* orthorhombic ZnAlSbSe (Pmn21): DD-RSH-CAM with spin-orbit coupling theoretical minimum direct energy gap less the fundamental gap with the dielectric-dependent range-separated hybrid DD-RSH-CAM 0.01 eV
* monoclinic Zn3SbBr3 (Pm): DD-RSH-CAM with spin-orbit coupling theoretical minimum direct energy gap less the fundamental gap with the dielectric-dependent range-separated hybrid DD-RSH-CAM 0.00 eV
* tetragonal cadmium orthosilicate (Cd2SiO4) (I-42m): DD-RSH-CAM with spin-orbit coupling theoretical minimum direct energy gap less the fundamental gap with the dielectric-dependent range-separated hybrid DD-RSH-CAM 0.71 eV
* BaSrTi2O6 (R3m): DD-RSH-CAM with spin-orbit coupling theoretical minimum direct energy gap less the fundamental gap with the dielectric-dependent range-separated hybrid DD-RSH-CAM 0.00 eV
* tetragonal K2TlCl3 (P4/mmm): DD-RSH-CAM with spin-orbit coupling theoretical minimum direct energy gap less the fundamental gap with the dielectric-dependent range-separated hybrid DD-RSH-CAM 0.63 eV
* orthorhombic KBrCl2 (Pbca): DD-RSH-CAM with spin-orbit coupling theoretical minimum direct energy gap less the fundamental gap with the dielectric-dependent range-separated hybrid DD-RSH-CAM 0.10 eV
* orthorhombic Ag4SeS (Amm2): DD-RSH-CAM with spin-orbit coupling theoretical minimum direct energy gap less the fundamental gap with the dielectric-dependent range-separated hybrid DD-RSH-CAM 0.00 eV
* PbGa2Br4 (Cmmm): DD-RSH-CAM with spin-orbit coupling theoretical minimum direct energy gap less the fundamental gap with the dielectric-dependent range-separated hybrid DD-RSH-CAM 0.06 eV
* Zn2GeSiAs4 (I-4): DD-RSH-CAM with spin-orbit coupling theoretical minimum direct energy gap less the fundamental gap with the dielectric-dependent range-separated hybrid DD-RSH-CAM 0.20 eV
* SrO2 (Pnma): DD-RSH-CAM with spin-orbit coupling theoretical minimum direct energy gap less the fundamental gap with the dielectric-dependent range-separated hybrid DD-RSH-CAM 0.18 eV
* orthorhombic tellurium(IV) oxide (TeO2) (Fdd2): DD-RSH-CAM with spin-orbit coupling theoretical minimum direct energy gap less the fundamental gap with the dielectric-dependent range-separated hybrid DD-RSH-CAM 0.58 eV
* tetragonal RbCd2SbBr2 (P-4m2): DD-RSH-CAM with spin-orbit coupling theoretical minimum direct energy gap less the fundamental gap with the dielectric-dependent range-separated hybrid DD-RSH-CAM 0.16 eV
* GaPN2 (Pc): DD-RSH-CAM with spin-orbit coupling theoretical minimum direct energy gap less the fundamental gap with the dielectric-dependent range-separated hybrid DD-RSH-CAM 0.59 eV
* tetragonal CsNaTe (P4/nmm): DD-RSH-CAM with spin-orbit coupling theoretical minimum direct energy gap less the fundamental gap with the dielectric-dependent range-separated hybrid DD-RSH-CAM 0.11 eV
* KBeBO3 (C2/m): DD-RSH-CAM theoretical minimum direct energy gap less the fundamental gap with the dielectric-dependent range-separated hybrid DD-RSH-CAM 0.00 eV
* orthorhombic Pb2IBr2Cl (Pmc21): DD-RSH-CAM with spin-orbit coupling theoretical minimum direct energy gap less the fundamental gap with the dielectric-dependent range-separated hybrid DD-RSH-CAM 0.11 eV
* Zn5Sb2Br4 (C2): DD-RSH-CAM with spin-orbit coupling theoretical minimum direct energy gap less the fundamental gap with the dielectric-dependent range-separated hybrid DD-RSH-CAM 0.00 eV
* monoclinic Bi2HgSe2Cl4 (C2/m): DD-RSH-CAM with spin-orbit coupling theoretical minimum direct energy gap less the fundamental gap with the dielectric-dependent range-separated hybrid DD-RSH-CAM 0.21 eV
* tetragonal MgGa2Te4 (I-42m): DD-RSH-CAM with spin-orbit coupling theoretical minimum direct energy gap less the fundamental gap with the dielectric-dependent range-separated hybrid DD-RSH-CAM 0.00 eV
* RbGeI3 (R3c): DD-RSH-CAM with spin-orbit coupling theoretical minimum direct energy gap less the fundamental gap with the dielectric-dependent range-separated hybrid DD-RSH-CAM 0.02 eV
* NaCl-type sodium hydride: DD-RSH-CAM theoretical minimum direct energy gap less the fundamental gap with the dielectric-dependent range-separated hybrid DD-RSH-CAM 1.03 eV
* RbI2Cl (R3m): DD-RSH-CAM with spin-orbit coupling theoretical minimum direct energy gap less the fundamental gap with the dielectric-dependent range-separated hybrid DD-RSH-CAM 0.40 eV
* bromargyrite (silver monobromide): DD-RSH-CAM with spin-orbit coupling theoretical minimum direct energy gap less the fundamental gap with the dielectric-dependent range-separated hybrid DD-RSH-CAM 1.50 eV
* cubic aluminium trifluoride (AlF3) (Fd-3m): DD-RSH-CAM theoretical minimum direct energy gap less the fundamental gap with the dielectric-dependent range-separated hybrid DD-RSH-CAM 0.42 eV